Simulation summary

ωB97X-D3(BJ) predicts that the bimolecular gas-phase insertion step SiH2 + YCl3 → Y(SiH2Cl)Cl2 (remark: the bond is only partly broken in the product) has a separation in the product of the yttrium and chlorine atoms whose bond was cleaved of 2.62 Å, a Mayer bond order between the formerly bonded Y and Cl atoms in the product of 0.53, a d(Y–Si) of the new bond in the product of 2.79 Å, an Y–Si Mayer bond order in the product (new bond) of 0.64, a d(Si–Cl) of the new bond in the product of 2.27 Å and a Si–Cl Mayer bond order in the product (new bond) of 0.70.
transition-state theory on rev-vdW-DF2//r2SCAN+rVV10 gives MoCl5 adsorbed on a full inhibitor layer of butanethiol (bound by BuSH → C4H9S* + H*; 5.1 per nm²), less one molecule per cell, on bare TiSi2(001) in the C54 phase (1.57 nm² cell) (remark: not checked against measurements; the slab has a lower form; with estimated vibrations) an Arrhenius activation energy E_a,des for desorption of the intact molecule, T = 400 °C of 1.57 eV, a log10 of the molecular desorption rate constant in s⁻¹ at 250 °C of 2.3, a log10 of the molecular desorption rate constant in s⁻¹ at 400 °C of 5.7 and a log10 of the molecular desorption rate constant in s⁻¹ at 550 °C of 7.8.
r2SCAN meta-GGA predicts that a Mg interstitial (Mg(i)) in c-BN (charge +2) has an interatomic separation r(Mg-B) for the 4 B atoms closest to Mg of 1.82 Å, a Mg–B bond-stretching force constant (4 nearest B neighbours) of 22.6 eV/Å², an interatomic separation r(Mg-N) for the 6 N atoms closest to Mg of 1.89 Å and a Mg–N bond-stretching force constant (6 nearest N neighbours) of 12.7 eV/Å².
r2SCAN+rVV10 predicts that the reaction SiH3* + H* → SiH2* + H2(g) (elimination from an adsorbed fragment; the group's H leaves with the other site's H, and its Si atom bonds to that site) at two neighbouring top atoms (Si-SiH3 and Si-H) on otherwise H-terminated 4H-SiC(0001) (0.98 nm² cell) has a zero-point correction to the activation barrier of -0.11 eV and a zero-point correction to the reaction energy (to the separated products) of -0.17 eV.
r2SCAN meta-GGA gives the 96° (3 -2 5)/(-4 1 -5) asymmetric grain boundary in MnP-type NiSi (remark: a lower structure may exist) a radius of the largest empty sphere, measured to the nearest nucleus of 2.19 Å.
r2SCAN+rVV10 predicts that ZnMe2 adsorbed on bare monoclinic ZrO2(-111) (coverage 0.75 per nm², intact) has a Bader net charge on the adsorbed molecule or its fragments of 0.00 e and an adsorption-induced vacuum level shift of 0.00 eV.
ωB97M-V//PBE0-D3(BJ) predicts that the gas-phase reaction In(iPr-fmd)3 + NH3 → In(NH2)(iPr-fmd)2 + HiPr-fmd (iPr-fmd: N,N'-diisopropylformamidinato) (remark: not checked against measurements; the saddle lies below the separated products; the barrier from the reactants' complex may be much higher) has an enthalpy of activation at 298 K (one step, relative to separated reactants) of 0.8 kJ/mol, a one-step Gibbs free energy barrier at 298 K and 1 bar relative to the separated reactants of 42 kJ/mol, a one-step Gibbs free energy barrier at 500 K and 1 bar relative to the separated reactants of 70 kJ/mol and a one-step Gibbs free energy barrier at 700 K and 1 bar relative to the separated reactants of 98 kJ/mol.
rev-vdW-DF2//r2SCAN+rVV10 gives the etch step (*O)2SiF2 + HF(g) + HF(g) → (*O)SiF3 + *OH + HF(g) (HF breaking the Si-O back bond, with a second HF as the proton's relay; once the site has reacted with 1 HF) on a-SiO2 (1.4 free OH nm⁻²) (at the Si that starts bonded to F at 1.58, F at 1.58, O at 1.59 and O at 1.60 Å, whose 1.60 Å bond breaks, 1.45 nm² cell) (remark: r2SCAN+rVV10 missed its lab check on barriers; a lower adsorbed state, with the proton already passed, may exist; one patch of a glass that a learned potential made; one site of one small amorphous model; the surface is metastable, as it has a lower form) an energy barrier from the adsorbed reactants to the transition state of 0.61 eV.
B2GP-PLYP-D3(BJ)//ωB97X-D3(BJ) predicts that the gas-phase dissociation CuCp(CNMe) → CuCp + CNMe (CNMe: methyl isocyanide) (remark: not checked against measurements) has a BDE at 0 K of 2.37 eV.
r2SCAN meta-GGA gives an In atom (bonded to 6 O; 3.68 Å from the defect) at interstitial H (charge -1; as a hydroxyl; nearest metals Zn at 2.4 Å, Zn at 2.5 Å, Ga at 2.5 Å, Ga at 2.5 Å and In at 2.8 Å) in a-InGaZnO4 (remark: not checked against measurements; a learned potential made the glass; metals trap two of the electrons, and in HSE06 such forms are almost never as stable as charge +1; without the cell's charged background, about 0.2 eV higher per unit of positive charge; with the core hole its sign may differ) an initial-state contribution to the In 1s binding energy shift from the average over In atoms in the defect-free film of 0.16 eV and an In 1s binding energy shift without final-state effects, relative to the same atom in the absence of the defect of -0.03 eV.
DLPNO-CCSD(T)/CBS//B3LYP-D4 plus ωB97M-V/SMD solvation gives the aqueous reaction H3PO4 + Al(OH)2(OAlF(OH)(H2O))(H2O) → P(O)(OH)2(OAlF(OH)(H2O)) + Al(OH)3(H2O) (undissociated molecules at 1 mol/L in pure water, no explicit solvent) (remark: checked against only a few measurements) a reaction free energy at 25 °C of -2.4 kJ/mol.
scalar-relativistic r2SCAN gives the Ar + Ag system (two neutral atoms in free space) (lowest electronic state found, the interaction energy over the bare nuclei's repulsion) (remark: not checked against measurements) an interatomic screening function at 0.6 Å separation of 0.0437, an interatomic screening function at 0.7 Å separation of 0.0305, an interatomic screening function at 0.8 Å separation of 0.0206, an interatomic screening function at 0.9 Å separation of 0.0142, an interatomic screening function at 1 Å separation of 0.00999 and an interatomic screening function at 1.1 Å separation of 0.00719.
DD-PBE0 on HSE06 geometries gives a vacancy of In in bixbyite In2O3 (space group Ia-3) (charge +1, spin 1, on the In site with 6 O at a mean 2.19 Å, about C1 symmetry, nucleus: In with 6 O at 2.13 to 2.20 Å, 2.17 Å from the atom with the most spin) (remark: a lower, rearranged state exists; the state is in doubt) a NQCC of ¹¹⁵In of -117 MHz and an integrated spin magnetization in the atom's Voronoi volume of -0.004 electrons.
HSE06 hybrid DFT predicts that Hf-site Ga (Ga(Hf)) in ordered Hf0.5Zr0.5O2 (space group Pc) (net spin 1 μB at charge 0 and 0 μB at charge -1) (remark: the same atoms are lower as another defect; from an extrapolated curve; such values missed their lab check) has a lattice relaxation energy in charge state 0, starting from the relaxed structure of charge state -1 of 1.17 eV and a S (q = 0, from the q = -1 geometry) of 35.
r2SCAN meta-GGA gives hafnium-doped zinc blende Al0.67Sc0.33N, 12.5% of cation sites, with vacancy compensation on 4.17% of cation sites (stress-free, one quasi-random Al24Sc16Hf6N48 cell) (remark: not checked against measurements) an a lattice parameter of 4.628 Å.
r2SCAN + a Boltzmann size-effect model predicts that RhSi (space group Pnma) ((011) top surface, current along [100], single crystal with fully diffuse surfaces) (remark: not checked against measurements; its bulk resistivity comes from a calculation that missed its lab check) has a resistivity of a 5 nm wide square wire at 295 K of 606 μΩ-cm, a resistivity of a 10 nm wide square wire at 295 K of 417 μΩ-cm and a resistivity of a 20 nm wide square wire at 295 K of 326 μΩ-cm.
r2SCAN+rVV10 gives the reaction MoCl5 → MoCl4* + Cl* at a full inhibitor layer of 1,3-diisopropylimidazol-2-ylidene (bound by IiPr → C9H15N2* + ½ H2; 1.3 per nm²) on bare W(110) (1.48 nm² cell) (remark: an unconfirmed saddle; the inhibitors move aside, over an unknown barrier) a q_B(reacting W, TS) from Bader charge analysis of 0.25 e, a q_B(reacting Mo, TS) from Bader charge analysis of 0.94 e and a q_B(reacting Cl, TS) from Bader charge analysis of -0.63 e.
r2SCAN meta-GGA gives antipolar orthorhombic (Pbca) ZrO2 doped with 3.12 cat.% Mg, charge-compensated by oxygen vacancies on 1.56% of the O sites (stress-free, one quasi-random Zr31MgO63 cell) (remark: not checked against measurements) a relative energy (polar Pca2_1 phase = 0) of -6.9 meV per formula unit.
RPBE + transition-state theory with r2SCAN vibrations gives the Si adatom on Si-terminated fluorite NiSi2(311) (ideal cut, lowest-energy termination) (remark: the same calculation in r2SCAN missed its lab check on pure metals' adatoms; a lower path may exist; this ideal face wouldn't be stable in equilibrium) a log10 of the single-defect diffusivity in the [0-11] direction in cm² s⁻¹ at 300 °C of -8.8.
rev-vdW-DF2 predicts that N(CH3)2 on O/Mo(110) at an O precoverage of 10.7 atoms/nm² (1.12 nm² cell) (remark: the layer has a lower arrangement that the search missed) has a net adsorbate charge (Bader partitioning of the electron density) of -0.33 e, a work function change upon adsorption, ΔΦ of -0.61 eV and a top harmonic vibrational frequency of the adsorbed species of 3012 cm⁻¹.
rev-vdW-DF2 predicts that atomic Sc adsorbed on Al/Sc-terminated Al3Sc(111) precovered with 12.1 N per nm² (1.16 nm² cell) (remark: the surface itself rearranges; the layer rearranges into a higher form than its reference, and a lower one may exist; the layer has a lower arrangement that the search missed; may include a further rebuilding of the surface) has a minimum Sc(ads)-Sc(surf) bond distance of 2.77 Å and a nearest-neighbour Sc_ads–Al_surf distance of 3.33 Å.
B2GP-PLYP-D3(BJ)//ωB97X-D3(BJ) predicts that gaseous SiMeF (name: fluoro(methyl)silicon) (remark: not checked against measurements) has an IP_vert of 9.01 eV, an adiabatic ionisation energy of 8.69 eV, a vertical EA of 0.23 eV and a vertical photodetachment energy of the anion of 0.46 eV.
ωB97X-D3(BJ) gives gaseous SiF3(NH2) (name: aminotrifluorosilane) a Si Hirshfeld charge of 0.61 e, a Hirshfeld (stockholder) charge of each F atom of -0.19 e and a total Hirshfeld charge of the coordinated NH2 group of -0.04 e.
DFT (PBEsol) gives Ga-Nb co-doped Pbcn HfO2 (12.5 cat.% Ga, 12.5 cat.% Nb) (stress-free, one quasi-random Hf24Ga4Nb4O64 cell) (remark: not checked against measurements) a shortest axis of the pseudocubic unit cell of 4.854 Å, an intermediate pseudocubic lattice parameter of 5.130 Å and a max(a_pc, b_pc, c_pc) of 5.674 Å.
harmonic transition-state theory on RPBE//rev-vdW-DF2 gives the reaction Si2H6* → SiH3SiH2* + H* on Si-terminated ZrSi2(021) (axes c < a < b) a lg(k_rev/s⁻¹) at 300 °C, site-normalised, unit coverages of 1.5 and a log10 of the probability of reaction per surface impingement from the gas at 300 °C of -7.9.
LC-ωPBE-D3(BJ)/SMD//B3LYP-D4 with no outer waters predicts that the formation of [Ti(C4H5O4)(OH)3(H2O)] from [Ti(OH)4(H2O)2] and C4H6O4 in aqueous solution with release of 2 H2O (ligand, in any protonation state: succinate) (remark: not checked against measurements, and ωB97M-V/SMD's mean absolute error on binding constants is 8.1 log units) has a decadic logarithm of K_eq at 25 °C of 6.5.
r2SCAN meta-GGA predicts that an O atom (bonded to 2 In and 1 Zn at 2.01 to 2.10 Å) in In-Ga-Zn oxide (amorphous, 3:2:1 metal atomic ratio) (defect-free, quenched sample 2) (remark: such values missed their lab check; a learned potential made the glass) has a ¹⁷O NMR quadrupolar coupling parameter C_Q of 4.12 MHz and an electric-field-gradient (EFG) asymmetry η of 0.05.
HSE06 hybrid DFT predicts that a Mg vacancy defect (Vac(Mg)) in rock-salt MgO (charge +1, spin 3/2, about C2v symmetry, nucleus: O with 6 Mg at 2.07 to 2.14 Å, 2.94 Å from the atom with the most spin, mean of 8 alike) (remark: HSE06, which gave the structure, may spread the hole too far) has an isotropic part of the ¹⁷O hyperfine tensor of -0.67 MHz, an A_dip(¹⁷O) (A∥ = A_iso + 2A_dip) of -1.74 MHz, a ¹⁷O C_Q of -0.70 MHz, an EFG asymmetry (V_xx − V_yy)/V_zz of 0.58, an integrated spin magnetization in the atom's Voronoi volume of 0.028 electrons and a s-projected spin magnetization within the atom's PAW sphere of 0.001 electrons.
RPBE//r2SCAN+rVV10 predicts that the removal of one surface atom as Al(g) on initially bare Al(111), after adsorbing 7.3 O per nm² (0.83 nm² cell) (remark: not checked against measurements; an upper bound) has a lowest-energy removal cost among the sites examined, any ligands taken off the surface of 4.01 eV.
HSE06 on r2SCAN+rVV10 geometries gives zinc-blende-type GaN alloyed with Sc at a cation fraction of 33.3% (stress-free, one quasi-random Ga32Sc16N48 cell) (remark: not checked against measurements) a relative energy with respect to the wurtzite phase of 74.1 meV per formula unit.
rev-vdW-DF2 predicts that H adatom on Rh(211) precovered with 7.5 O atoms per nm² (1.07 nm² cell) has a nearest-neighbour H_ads–Rh_surf distance of 1.73 Å.
LC-ωPBE-D3(BJ)/SMD//B3LYP-D4 predicts that the aqueous oxidation of the Si-H bond of Si(SiH3)3-H (a cluster model of silicon) by H2O2 with F⁻ (3 further explicit waters, etchant at 1 mol/L, its parts already together, multistep oxidation) (remark: this method missed its lab check; the change with temperature is unreliable) has a common logarithm of the transition-state theory (TST) rate per bond per second with 1 molar pre-associated etchant at 80 °C of -10.9.